DFT results

## a Si dangling bond (backed by three O) near the interface of SiO2 on Si0.75Ge0.25(110) strained to Si, 4.3 Å into the amorphous SiO2 from interface 2, total charge 0, reaction: Si-H + NH3 → Si-NH2 + H2
r2SCAN+rVV10 results
remark: one path at one site in one model; an end point may not be fully relaxed; may include a change elsewhere in the stack; more than one step, with one saddle converged; not checked against measurements
transition-state energy relative to the isolated neutral passivated site and gas-phase NH₃: 1.26 eV

## dangling bond of N3≡Si• type near the Si₃N₄ interface with both polar faces of Al₀.₂₅Ga₀.₇₅N, 5.1 Å into the amorphous Si3N4 from interface 2, the N face, (000-1), of Al0.25Ga0.75N against Si3N4, total charge 0, reaction: among the atoms of Si-H + NH3, a step that breaks Si-H, Si-H and N-H and forms Si-H, Si-H and H-N
DFT-r2SCAN results
remark: one path at one site in one model; a more direct path may be much lower; not checked against measurements
transition-state energy relative to the isolated neutral passivated site and gas-phase NH₃: 2.39 eV